DFT results

orthorhombic GaAl$_2$P$_2$As(010) surface (Imm2, #44) (17.8-Å-thick slab) was studied in DFT (PBEsol), where its E$_{vac}$ − E$_{VBM}$ equals 5.3 eV.

Within DFT (PBEsol), a neutral Al vacancy in MgCuAl4O8 (F-43m) (28-atom cell) is found to have a maximum site-projected spin moment of 0.767 μ_B.

Within WC, B2 AgSc(110) surface (Pm-3m, #221) (9.6-Å-thick slab) is found to have an E$_{vac}$ − E$_F$ of 3.1 eV.

Within DFT (PBEsol), trigonal La$_2$O$_2$Se(11-20) surface (P-3m1, #164) (6.1-Å-thick slab) is found to have an E$_{vac}$ − E$_{VBM}$ of 4.0 eV.